Simulation summary

crystal  space group  functional  calculated minimum vertical gap between the valence and conduction bands [eV]  calculated band gap with SOC [eV]
triclinic C13H15F5OZn  P-1  HSE06  5.50  5.45
monoclinic As2CoRhTi2  Pm  HSE06  1.47  1.29